Within r2SCAN, interstitial H in amorphous In-Al-Zn oxide (In:Al:Zn = 3:1:2) (18 sampled sites that can trap electrons, Fermi level at the conduction band minimum) (remark: a learned potential made the glass; not checked against measurements) is found to have a fraction of sites with thermodynamically stable charge state +1 of 100 %.

Within HSE06 (relaxed in HSE06), hydrogen interstitial defect in amorphous In-Sn-Zn oxide of metal composition In:Sn:Zn = 1:1:1 (Fermi level at the conduction band minimum (CBM), statistics over 17 possible electron trap sites) (remark: a learned potential made the glass; not checked against measurements) is found to have a fraction of sites with thermodynamically stable charge state +1 of 100 %.

H_O in a-InNbO (In:Nb = 5:1) (Fermi level at the conduction band minimum (CBM), statistics over 6 possible electron trap sites) was studied in DD-PBE0 (remark: a learned potential made the glass; not checked against measurements; single trapped electrons weren't searched, and may be lower in hybrids), where its fraction of sites with thermodynamically stable charge state +1 equals 100 %.

Within DD-PBE0, H_O (one H on an O site) in amorphous In-Ga-Sn oxide with In:Ga:Sn = 1:1:1 (Fermi level at the conduction band minimum (CBM), statistics over 6 possible electron trap sites) (remark: a learned potential made the glass; not checked against measurements) is found to have a fraction of sites with thermodynamically stable charge state +1 of 100 %.